Calculated properties

[r2SCAN meta-GGA] Zr2RhAu in P4/mmm: average Bader charge of Zr = 1.50 e, average Bader charge of Rh = -1.59 e, average Bader charge of Au = -1.41 e
[r2SCAN meta-GGA] LaGa2Sn in P4/mmm: Ga 4p orbital occupancy per atom = 1.8, occupied Ga 4p band centre relative to EF = -2.75 eV, Sn 5s orbital occupancy per atom = 1.3, occupied Sn 5s band centre relative to EF = -7.04 eV, Sn 5p orbital occupancy per atom = 2.4, occupied Sn 5p band centre relative to EF = -2.65 eV
[r2SCAN meta-GGA] K2HgF6 in P-3m1: magnetization M = 0.00 μB per atom
[HSE06 hybrid DFT] C12H10Cl2CsN2O4 in P-1: theoretical band gap Eg = 0.77 eV
[r2SCAN meta-GGA] Nd3Cu3Sb4 in I-43d: elastic stiffness C11 = 150 GPa, elastic stiffness C12 = 42.8 GPa, elastic stiffness C44 = 52.3 GPa
[r2SCAN meta-GGA] Eu3NpO7 in P-1: ΔHf = -3.32 eV/atom
[r2SCAN meta-GGA] La4IrO7 in C2/m: magnetisation μ0M = 0.021 T, spin polarization P at the Fermi energy = 26 %
[r²SCAN+rVV10] Ba8Au2O in C2/m: ΔHf = -0.74 eV/atom